SiO2 (amorphous, ordinary density, from bond switching), one He atom, at one cell's lowest site, centred 3.1 Å from the nearest atom of the undisturbed glass, closest contact He to O 3.11 Å, at rest by r²SCAN+rVV10 (remark: the glass is a bond-switching model) → guest harm. vib. freq. (highest, glass fixed) 90 cm-1, 2nd highest harmonic vibrational wavenumber of the guest in the rigid glass 80 cm-1
gas-phase reaction Y(NiPr2)3 → Y(NiPr2)2 + NiPr2 by ωB97M-V//PBE0-D3(BJ) (remark: not checked against measurements) → bond dissociation enthalpy at 298 K 383.1 kJ mol⁻¹, Gibbs free energy change of the reaction at 298 K and 1 bar 319 kJ mol⁻¹, Gibbs free energy change of the reaction at 500 K and 1 bar 273 kJ mol⁻¹, Gibbs free energy change of the reaction at 700 K and 1 bar 229 kJ mol⁻¹
net reaction Ru(CO)4 → Ru + 4 CO (solid Ru, gas-phase Ru(CO)4 and CO) by optB88-vdW//rev-vdW-DF2 (remark: this method missed its lab check, putting depositions too far uphill) → reaction energy (electronic) 1.95 eV, thermodynamic driving force as ΔG of reaction at 200 °C, each gas at 1 bar -0.17 eV, thermodynamic driving force as ΔG of reaction at 300 °C, each gas at 1 bar -0.57 eV, thermodynamic driving force as ΔG of reaction at 400 °C, each gas at 1 bar -0.96 eV
reaction RhCp(CO)2* + O* → Rh(cyclo[CCHCHCHCH])(CO)2* + OH* on Rh(211) by harmonic transition-state theory on rev-vdW-DF2 (remark: this method missed its lab check on barriers; the barrier may be far too high, as the path may not begin at the reactant's lowest pose) → log10 of the reverse rate coefficient in s⁻¹ per surface site at 300 °C, for unit coverages of the reacting species 0.7
Si(OH)3-SiH3 + H2O (F⁻-assisted aqueous Si–Si cleavage, Si cluster model), 3 further explicit waters, etchant at 1 mol/L, associative path by LC-ωPBE-D3(BJ)/SMD//B3LYP-D4 (remark: this method missed its lab check) → G_rel of the product complex (25 °C, reference: infinitely separated reactants) -92.8 kJ mol⁻¹
hydroxylated bixbyite In2O3(111), with 3.4 bridging OH per nm², band of the symmetric C-H stretch of CH3 bonded to Si (3 modes per cell) at the reacting site after the step O-H* + SiMe3(NMe2) → O-SiMe3* + HNMe2, 1.8 nm² cell by r²SCAN+rVV10 (remark: not checked against measurements; noisy force constants; the product may have lower forms) → IR intensity per cell with the field normal to the surface 3.1 km/mol
the reactant complex of the gas-phase insertion TaI5 + SiH2 → Ta(SiH2I)I4, singlet by r²SCAN-D4//ωB97X-D3(BJ) (remark: not checked against measurements) → ΔH_298 with respect to the isolated reactants -137.8 kJ mol⁻¹
gaseous IrCl(NH2), name: amidochloroiridium by ωB97M-V//ωB97X-D3(BJ) → Ir(5d) character of the attached electron's orbital at the anion's equilibrium geometry 86 %, Cl(3p) character of the attached electron's orbital at the anion's equilibrium geometry 10 %, excess-electron orbital RMS radius (optimised anion) 1.4 Å
N vacancy near the interface of pseudomorphic Al0.25Ga0.75N on GaN(0001), 4.1 Å into the Al0.25Ga0.75N from interface 2, the N face, (000-1), of GaN against Al0.25Ga0.75N, at a site bonded to 1 Al + 3 Ga by HSE (remark: one site in one model; this method missed its lab check) → Fermi level position above the GaN VBM where the stable charge state changes between +3 and +1 0.42 eV, CTL (+3/+1) depth below the GaN CBM 2.79 eV, Fermi level position above the Al0.25Ga0.75N VBM where the stable charge state changes between +3 and +1 0.67 eV, CTL (+3/+1) depth below the Al0.25Ga0.75N CBM 3.05 eV, Fermi level position above the GaN VBM where the stable charge state changes between +1 and 0 3.09 eV, CTL (+1/0) depth below the GaN CBM 0.12 eV
ZnInGaO4 (R3m), Ta on Zn's site, ordered model, charge +3, no free-carrier scattering, averaged over directions by PBEsol (partly with r²SCAN force constants) + T-matrix and Boltzmann transport (remark: the same calculation in r2SCAN missed its lab check on dopants that give free carriers; the defect's scattering is probably a little low; the real, disordered material conducts heat much less well) → defect concentration n_d that lowers κ_L by 10% at 300 K 1.6e+19 per cm³, defect concentration n_d that lowers κ_L by 50% at 300 K 3.2e+20 per cm³
amorphous In-Zn oxide (In:Zn = 1:5), O atom (neighbours Zn at 1.99 Å (which has 4 O), Zn at 2.03 Å (4 O), Zn at 2.06 Å (3 O), Zn at 2.15 Å (4 O), Zn at 2.41 Å (4 O); 3.36 Å from the defect) at an O vacancy holding one H (charge +1; as H on metal; the missing O was bonded to 4 Zn; nearest metals Zn at 2.0 Å, Zn at 2.1 Å, Zn at 2.2 Å, Zn at 2.6 Å and Zn at 3.6 Å) by r²SCAN (remark: not checked against measurements; a learned potential made the glass; includes a lasting rearrangement of the glass; without the cell's charged background, about 0.2 eV higher per unit of positive charge; with the core hole its sign may differ) → initial-state ΔBE(O 1s) vs. the O mean in the defect-free film 0.33 eV, O 1s BE shift (initial state only, same atom, defective minus pristine) 0.44 eV
SiBrCl3 adsorbed on Si-terminated NbSi2(10-12) by optB88-vdW//rev-vdW-DF2 (remark: the same calculation in rev-vdW-DF2 missed its lab check) → E_ads (negative if bound) -0.55 eV, ΔE_form (ref. HCl(g), SiH4(g), HBr(g), H2(g)) -3.76 eV
tetragonal P42/nmc HfO2 with Sb substituting 18.8% of the cation sites and charge-compensating vacancies on 4.69% of the O sites, stress-free, one quasi-random Hf26Sb6O61 cell by LDA (remark: the same calculation in r2SCAN+rVV10 missed its lab check; the tetragonal cell is distorted, and is tetragonal only on average) → energy above the polar orthorhombic phase (Pca2_1) -19.6 meV per formula unit
wurtzite AlN (P63mc), O on N's site next to a vacancy of N, charge 0 by r²SCAN → Bader effective charge of an individual Al atom at a distance of 1.0 Å from the defect center 1.10 e, Bader effective charge of an individual Al atom at a distance of 1.9 Å from the defect center 2.15 e, mean Bader charge on 2 Al atoms at 2.4 Å from the defect centre 2.40 e, Bader effective charge of an individual N atom at a distance of 2.6 Å from the defect center -2.40 e, mean Bader charge on 2 Al atoms at 3.2 Å from the defect centre 1.71 e, Bader effective charge of an individual Al atom at a distance of 3.3 Å from the defect center 2.41 e
clean GaN(000-1)-2×2 with Ga adatoms, reaction CH4(g) → CH3* + H* (dissociative adsorption; CH3 goes to the Ga adatom and H to the N rest atom) at an adatom and the nearest rest atom (bare Ga and bare N), 1.05 nm² cell by RPBE//r²SCAN+rVV10 (remark: r2SCAN+rVV10 missed its lab check on barriers) → surface reaction barrier from the adsorbed reactant, E_act 1.15 eV, TS energy vs. separated reactants 1.23 eV, ΔE‡_rev 3.35 eV, overall energy barrier (largest rise from any state to a later one) 1.23 eV
monoclinic ZrO2 (P21/c), Al on Zr's site next to interstitial H, in its lowest form at each charge by r²SCAN (remark: not checked against measurements) → V_rel (q = -2, E_F = VBM) 1.8 Å3, relaxation volume in charge state -2 with the Fermi level at the conduction band minimum 1.5 Å3, strain derivative of the defect formation energy, dE_f/dε, for biaxial tension in the (001) plane, q = -2, E_F at the VBM 66 meV/%, first derivative of the defect formation energy with respect to tensile strain, [100] uniaxial stress, q = -2, Fermi level pinned at the top of the valence band -101 meV/%
hydroxylated α-Al2O3(0001), with 15.3 bridging OH per nm², gain peak (mostly the antisymmetric Si-H stretch of SiH3 bonded to O) in the infrared difference spectrum (after less before, reacting groups only, field normal to the surface, 20 cm-1 line width) of the step O-H* + SiH3(NSi2H6) → O-SiH3* + disilazane, 1.4 nm² cell by r²SCAN+rVV10 (remark: such values missed their lab check in r2SCAN+rVV10; the product may have lower forms) → band position (harmonic approximation) 2165 cm-1
gaseous SiMe2(iBu), name: isobutyldimethylsilicon by ωB97M-V//ωB97X-D3(BJ) → Si(3p) character of the attached electron's orbital at the anion's equilibrium geometry 59 %, Si(3s) character of the attached electron's orbital at the anion's equilibrium geometry 19 %, H(1s) character of the attached electron's orbital at the anion's equilibrium geometry 10 %, C(2p) character of the attached electron's orbital at the anion's equilibrium geometry 6 %, excess-electron orbital RMS radius (optimised anion) 2.0 Å
an extra Ni atom in organosilicate glass (SiCOH) with two methyl groups to three Si, charge +2, mean over cells' lowest sites by r²SCAN (remark: this method missed its lab check; the glass is a bond-switching model) → minimum interatomic distance to Ni 2.02 Å
host-network oxygen near the interface of a-In2O3 covered by a-HfO2, 2.4 Å into the amorphous In2O3 from interface 1, total charge +1, reaction: O-H → H on another O, sought towards the channel's middle by r²SCAN (remark: one path at one site in one model; not checked against measurements) → forward reaction barrier 0.27 eV, energy of the transition state relative to the final state 1.49 eV, reaction energy -1.22 eV
gas-phase Cl-loss channel NCl2⁻ → NCl⁻ + Cl (parent anion made up of loosely bound fragments) by ωB97M-V//ωB97X-D3(BJ) (remark: not checked against measurements) → ΔE_diss(0 K) 3.38 eV
gas-phase reaction [Mg(Me-amd)2]2 → 2 Mg(Me-amd)2, Me-amd: N,N'-dimethylacetamidinato by a collision-limit estimate on PBE0-D3(BJ) (remark: not checked against measurements) → upper bound on log10(k∞/s⁻¹) at 200 °C 6.1, upper bound on log10(k∞/s⁻¹) at 300 °C 8.7, upper bound on log10(k∞/s⁻¹) at 400 °C 10.4
Mo(110)-(2×1) with 0.5 ML of O in threefold hollow sites, Zr atom (in C9H17N2Zr; bonded to 2 N and 5 C, and to 2 O of the surface) of reacted ZrCp(NMe2)3 (split into C9H17N2Zr (on Mo and O) and C2H6N (on Mo)), coverage 0.89 per nm² by r²SCAN ΔSCF on r²SCAN+rVV10 geometries (remark: its lab check passed, but had no case like this; its calibration, in a metal, may not carry over; other products may be lower; less sure for a transition metal in a compound) → Zr 3d5/2 binding energy (referenced to the Fermi level, calibrated to one measured line) 180.93 eV
Si-O bond breaking by HF2⁻(aq) in SiO2 modeled as a Si(OH)F2-OSiH3 cluster, 6 further explicit waters, etchant at 1 mol/L, associative path by LC-ωPBE-D3(BJ)/SMD//B3LYP-D4 (remark: this method missed its lab check; the change with temperature is unreliable) → per-bond log10 TST rate (rate in s⁻¹) for 1 M etchant at T = 80 °C 6.4